First-principles data

r2SCAN with hybrid band edges gives the a-Sc0.5Si0.5O1.07N0.46/GaN heterojunction (remark: a learned potential made the glass) a valence band lineup (GaN measured from Sc0.5Si0.5O1.07N0.46) of 0.084 eV. r2SCAN with HSE06 band edges predicts that a-HfO2 with a Nb3In overlayer (remark: a learned potential made the glass; doubtful) has a hole Schottky barrier of 4.067 eV. r2SCAN with HSE06 band edges gives crystalline Zr3ScN4 on amorphous Al2O3 (remark: a learned potential made the glass; doubtful) a hole Schottky barrier of 5.166 eV. r2SCAN+rVV10 with HSE06 band edges predicts that tetragonal VNi3(101) on a monoclinic BiS2(10-1) substrate (remark: this method failed a lab check: a barrier's change between two metals on one substrate) has a hole Schottky barrier of 0.58 eV.